1. LaYRu6Sn4 (P6/mmm): PBE electronic density of states near the Fermi level (within about 0.4 eV) 1.082 states/eV per atom, spin polarization near E_F -13.53 %, largest single-site spin moment (m_max) 0.371 μB
2. Al2NCl (P3m1): r2SCAN (remark: doubtful) electronic density of states near the Fermi level (within about 0.4 eV) 0.092 states/eV per atom
3. Sc4Ir7Co (C2/m), +2.4% uniaxial strain along [001]: PBEsol electronic density of states near the Fermi level (within about 0.4 eV) 0.862 states/eV per atom, strain energy 8.290 meV atom⁻¹, σ_uniaxial (tensile > 0) 6.903 GPa
4. delta-molybdenum mononitride (P63mc): PBE (remark: doubtful: the average over energy may be far from the value at the Fermi level itself, and can even change the other way) electronic density of states near the Fermi level (within about 0.4 eV) 0.401 states/eV per atom
5. Sb (antimony) (P6/mmm), at 1 GPa: LDA (VWN) electronic density of states near the Fermi level (within about 0.4 eV) 0.579 states/eV per atom
6. Pb3C2Ge (P3m1), at 6 GPa: r2SCAN electronic density of states near the Fermi level (within about 0.4 eV) 0.199 states/eV per atom
7. ZrNbCN (P4mm), +3% uniaxial strain along [001], other dimensions held: PBE electronic density of states near the Fermi level (within about 0.4 eV) 0.396 states/eV per atom, σ_uniaxial (tensile > 0) 13.59 GPa
8. La2Ni4Zn3Ge3 (P6/mmm), +2.4% biaxial strain in the (0001) plane: PBE electronic density of states near the Fermi level (within about 0.4 eV) 0.585 states/eV per atom
9. WMo2N3 (P-3m1), +3% biaxial strain in the (0001) plane: PBEsol electronic density of states near the Fermi level (within about 0.4 eV) 0.465 states/eV per atom, strain energy 36.81 meV atom⁻¹, ⟨σ_∥⟩ (tension positive) 18.83 GPa
10. Si2CGe (Cm), +2.4% uniaxial strain along [100], other dimensions held: PBEsol electronic density of states near the Fermi level (within about 0.4 eV) 0.179 states/eV per atom, σ_uniaxial (tensile > 0) 5.247 GPa
11. Hf3Nb3Al6C10 (P-3m1): PBEsol electronic density of states near the Fermi level (within about 0.4 eV) 0.198 states/eV per atom
12. AlB2P3 (P-6m2): r2SCAN+D4 electronic density of states near the Fermi level (within about 0.4 eV) 0.236 states/eV per atom